Simulation summary

GFN1-xTB (tight binding) gives the point defect Te_Se in ordered TiSe0.5S0.5 (Imm2) (25% Te) a density of states within about 0.4 eV of the Fermi level of 3.281 states/eV per atom. r2SCAN predicts that CdHg5Te6 (P1) has a lattice constant a of 4.607 Å, a lattice constant b of 8.134 Å and a lattice constant c of 11.23 Å. PBEsol gives the (10-10) face of CoNi (R-3m) (4.2 Å film) a density of states within about 0.2 eV of the Fermi level of 1.407 states/eV per atom, a spin polarisation near the Fermi level of -78.13 % and a largest spin moment on one atom of 1.841 μB. PBEsol gives the (110) face of Mo3MnAl2 (P4mm) (4.4 Å film) (remark: doubtful) a calculated band gap of 0.00 eV. PBE predicts that the neutral point defect Al_Ga (site 2 of 2) in ordered Ga0.75Al0.25P (Pmm2) (32-atom cell) has a calculated widest gap near the Fermi level of 1.634 eV and a calculated gap between filled and empty levels of 1.634 eV. TPSS predicts that the (001) face of beta-InGaO3 (11.8 Å film) has an ionization potential of 6.52 eV. PET-OMat-S (machine-learned potential) predicts that CoAl2 (I4/mmm) has a formation energy of -0.41 eV per atom. r²SCAN+D3(BJ) predicts that a neutral O interstitial in SiO2 (P6322) (36-atom cell, O-rich) (remark: doubtful: it includes the strain energy of another functional's geometry) has a formation energy of 3.01 eV. r2SCAN gives the point defect Pb_Al (4-fold site) in Pt2TiAl6 (C2/m) (1 in 24) (remark: doubtful: it includes the strain energy of another functional's geometry) a substitution energy of 2.14 eV. PBE predicts that the neutral point defect V_Cu in Ti2CuAl (Pmmm) (32-atom cell, from the pure elements) has a formation energy of 2.04 eV. revTPSS predicts that HfSiO4 (P63mc) has a formation energy of -3.04 eV per atom. In the lab, HfSiO4 (hafnon (zircon structure), I41/amd) shows a formation enthalpy of -2050.6 kJ/mol (298 K, drop solution calorimetry). PET-OMat-S (machine-learned potential) predicts that the (100) surface of Al5P2As3 (I-4m2) (7.9 Å film) has a surface energy of 0.76 J/m².